Computed values

| Formula | Symmetry | System | Functional | Remark | Result |
|---|---|---|---|---|---|
| single Sb atom adsorbed on Ir(111) | - | - | DFT-PBEsol | not checked against measurements | Ead, free-atom reference (negative for exothermic adsorption) -4.970 eV |
| Ru thermal ALD on Ru(0001) with Ru(Me-amd)2(CO)2 as the precursor and H2O as the co-reactant | - | doses: 10 Pa for 2 s then 100 Pa for 10 s, with 5 s purges, Me-amd: N,N'-dimethylacetamidinate | a mean-field microkinetic model on optB88-vdW//rev-vdW-DF2 (worse than guessing on published processes) | this model missed its lab check; the precursor already loosens a ligand as it lands; the model has no sink for the precursor's carbon, so any that stays limits growth; self-limited growth | net areal density of Ru atoms added per cycle at 300 °C 4.2 atoms/nm²; net areal density of Ru atoms added per cycle at 400 °C 5.1 atoms/nm² |
| surface decomposition of Al(C2H5)Cl2* to Al(C2H5)Cl* + Cl* on the Al termination of Ni2Al3(10-11) | - | - | harmonic transition-state theory on r2SCAN+rVV10//rev-vdW-DF2 | the same calculation in rev-vdW-DF2 missed its lab check on barriers | log10 of the forward rate constant in s⁻¹ at 200 °C 8.5; log10 of the forward rate constant in s⁻¹ at 300 °C 9.3; log10 of the forward rate constant in s⁻¹ at 400 °C 9.9; log₁₀(k_−1/s⁻¹), reverse step, per site with θ = 1 for each reacting adsorbate, T = 300 °C 10.0; log₁₀ of the surface reaction probability per collision from the gas phase at 300 °C 0.0 |
| wurtzite CdS (P63mc) with Cl on 6.25% of the S sites (1.2×10²¹ cm⁻³) | - | periodic array of neutral dopants, at the undoped r2SCAN+rVV10 lattice, no spin-orbit coupling | LAK on r2SCAN geometries | not checked against measurements | Fermi velocity relative to that of the undoped band, corrected for supercell zone folding 0.99; unfolded-band spectral weight at kF 93 %; Cl contribution to the band at the Fermi level 4.5 %; projected weight of the undoped band on the atom to be replaced, at the Fermi surface 3.3 % |
| B1 magnesium monoxide | - | vanadium replacing Mg, lowest-energy configuration for each charge state | DD-r2SCAN | the supercell may bias an open shell's anisotropy; not checked against measurements | dE_f/dε_∥ ((001) biaxial strain, tension positive, charge state +1, EF = E_VBM) -10 meV/%; dE_f/dε (uniaxial stress ∥ [110], tensile ε > 0, q = +1, EF = E_VBM) -5 meV/% |
| overall reaction W(C6H6)2 (g) + 2SiCl4 (g) + 4H2 (g) → WSi2 (s) + 2C6H6 (g) + 8HCl (g) | - | - | rev-vdW-DF2 | this method missed its lab check, putting depositions too far uphill | reaction free energy ΔG(T = 200 °C, pi = 1 bar for each gas) 0.19 eV; reaction free energy ΔG(T = 300 °C, pi = 1 bar for each gas) -0.29 eV |
| amorphous InGaZnO4 with 6.9 OH per nm² | - | band of the O-H stretch of weakly hydrogen-bonded OH bonded to Ga and W (one mode per cell) at the reacting site after the step O-WF5* + H2O → O-WF4(OH)* + HF (earlier: WF6 binds at O-H and loses F as HF), 1.2 nm² cell | r2SCAN+rVV10 | such values missed their lab check in r2SCAN+rVV10; one small patch, and a learned potential made the glass; the product may have lower forms | harm. freq. 3660 1/cm; harmonic frequency with H replaced by D 2665 1/cm |
| hydroxylated monoclinic ZrO2(-111) surface (4.5 bridging OH/nm²) | - | surface O atom (bonded to 3 Zr, and to Si of the adsorbate; 1.0 Å below the adsorbate-free surface's top heavy atom) beside intact adsorbed SiH2Cl2, θ = 0.75 nm⁻² | r2SCAN+rVV10 | at best metastable, as a reacted form is lower; a bond of the surface opens | distance from O to its nearest bonded Zr neighbour 2.23 Å; length of the longest oxygen–zirconium bond 2.31 Å; interatomic distance of the O-Si bond (substrate to adsorbate) 1.80 Å |
| aqueous oxidation of the SiF-Si back bond at a corner site of an H-capped Si10 cluster modelling silicon (111), by H2O2 with HF | - | stepwise oxidation by 1 molar preassociated etchant with 3 added explicit waters | B3LYP-D4/C-PCM | this method missed its lab check | Gibbs free energy at 25 °C of the upper point relative to the lower point (points taken from the ωB97M-V barrier) 84.7 kJ mol⁻¹ |
| otherwise H-capped (11-20) surface of the 4H polytype of SiC | - | reaction SiH3CH3(g) → SiH2CH3* + H* (dissociative adsorption; SiH2CH3 goes to the C atom and H to the Si atom) at two bonded surface atoms (bare Si and bare C), simulation cell of area 1.07 nm² | RPBE//r2SCAN+rVV10 | r2SCAN+rVV10 missed its lab check on barriers | Ea (from the adsorbed state) 0.26 eV; E(TS) − E(separated reactants) 0.37 eV; reverse activation barrier Ea,r 2.02 eV; effective barrier (largest climb from any state to a later one along the reaction path) 0.37 eV |
| beta-gallia | C2/m, #12 | (Ca_{Ga}–Ga_{i}) defect complex, charge +1, spin 1/2, on the Ga site with 6 O at a mean 2.00 Å, about C1 symmetry, nucleus: O with 4 Ga at 1.90 to 2.11 Å, 2.92 Å from the atom with the most spin | r2SCAN on HSE06 geometries | this charge is never the stable one; in a test radical the isotropic part was over 25% off the all-electron value | isotropic part of the ¹⁷O hyperfine tensor -80.4 MHz; A_dip(¹⁷O) (A∥ = A_iso + 2A_dip) -9.76 MHz |
| aqueous oxidation of the Si-H bond of Si(SiH3)(OH)2-H (a cluster model of silicon) by H2O2 with F⁻ | - | stepwise oxidation by 1 molar preassociated etchant with 3 added explicit waters | DLPNO-CCSD(T)/CBS//B3LYP-D4 plus ωB97M-V/SMD solvation | this method missed its lab check | Gibbs free energy barrier at 25 °C (largest rise from the reactants or any preceding minimum) 92.3 kJ mol⁻¹; common logarithm of the transition-state theory (TST) rate per bond per second with 1 molar pre-associated etchant at 25 °C -3.4 |
| a vacancy of Mo beside O on Se's site in free-standing monolayer 2H-MoSe2 | - | - | DFT-HSE06 | may be a broken-symmetry spin state; such sites, shapes and spins missed their lab check | total spin magnetisation (q = -1) 1 μB; total spin magnetisation (q = -2) 2 μB |
| ScN | Fm-3m | in shear on (110) along [1-10], other stresses relaxed | DFT-PBEsol | past the first instability in r2SCAN | true (Cauchy) shear stress when sheared by 7% 10.6 GPa; true (Cauchy) shear stress when sheared by 10.5% 15.1 GPa; true (Cauchy) shear stress when sheared by 14% 18.6 GPa; true (Cauchy) shear stress when sheared by 17.5% 21.1 GPa; true (Cauchy) shear stress when sheared by 21% 22.8 GPa; true (Cauchy) shear stress when sheared by 24.5% 23.5 GPa |
| reaction [CH3][N]1[SiH]2[N]([CH3])[C]12[CH3]* → [CH3][N]1[Si]2[N]([CH3])[C]12[CH3]* + H* on Ni/Si-terminated NiSi(010) (axes b < a < c) | - | - | harmonic transition-state theory on rev-vdW-DF2 | this method missed its lab check on barriers; it probably has a faster way to split | log₁₀(k_−1/s⁻¹), reverse step, per site with θ = 1 for each reacting adsorbate, T = 300 °C 8.1; log₁₀ of the surface reaction probability per collision from the gas phase at 300 °C 0.0 |
| reaction of [Ge(C2H4NO2)2(OH)2] with H2O in water to give [Ge(C2H4NO2)2(OH)3]⁻ and H⁺ | - | ligand, in any protonation state: glycinate | PBE0-D3(BJ)/SMD//B3LYP-D4 with no outer waters and a literature proton hydration energy | the same calculation in ωB97M-V/SMD missed its lab check; the method's mean absolute error on like measurements is 4.1 log units | dissociation constant (pKa, 25 °C) 14.5 |